Computed values

Within r2SCAN+rVV10, CaSn(CO$_3$)$_2$ in P2$_1$ is found to have a magnetization M of 0.00 μ_B/atom.

Within r2SCAN+rVV10, Te$_2$O$_4$I in P$\bar{1}$ is found to have a magnetization M of 0.00 μ_B/atom.

Within r2SCAN+rVV10, Au$_2$WSiTe$_5$ in P$\bar{1}$ is found to have a magnetization M of 0.00 μ_B/atom.

Sc$_4$MoN$_4$ in P4/nmm was studied in r²SCAN (remark: the magnetic order is undecided), where its magnetization M equals 0.03 μ_B/atom.

NbGe6 in I4/mmm was studied in r²SCAN, where its magnetization M equals 0.00 μ_B/atom.

Within r²SCAN, AuTaO$_4$ in P2$_1$/m is found to have a magnetization M of 0.00 μ_B/atom.

Within HSE, Cu4PdO5 in Cccm is found to have a magnetization M of 0.00 μ_B/atom.

Within r²SCAN, Ba$_3$IrO$_5$ in P4bm is found to have a magnetization M of 0.11 μ_B/atom.

RbBaNbO$_4$ in P2$_1$/c was studied in r²SCAN, where its magnetization M equals 0.00 μ_B/atom.

Ba2BiCoO6 in I4/mmm was studied in r²SCAN (remark: the magnetic order is undecided), where its magnetization M equals 0.00 μ_B/atom.

Within r²SCAN, TlSe-type thallium indium disulfide is found to have a magnetization M of 0.00 μ_B/atom.

Within GGA-PBEsol, MoCrRu4ZnAl in P4/mmm is found to have a magnetization M of 0.00 μ_B/atom.